| formula | system | functional | remark | ¹⁷O QCC (C_Q) [MHz] |
|---|---|---|---|---|
| amorphous InGaZnO4 of low density (5.24 g/cm³) | O atom (bonded to 2 Ga and 1 Zn at 1.83 to 2.04 Å), defect-free, quenched sample 6 | HSE06 on r2SCAN geometries | such values missed their lab check; a learned potential made the glass | 5.37 |